## B2 AgSc, +3% [001] uniaxial strain
PBEsol results
electronic DOS in a window of about ±0.2 eV centered on the Fermi energy: 0.849 states/eV per atom
Fermi velocity averaged over the Fermi surface: 4.368 10⁵ m/s
direction-averaged Drude plasma frequency: 5.052 eV
free-carrier plasma energy in the ab plane: 4.991 eV
Drude plasma energy ħω_p along the c axis: 5.172 eV
(ρλ)_avg over directions: 9.951 10⁻¹⁶ Ω m²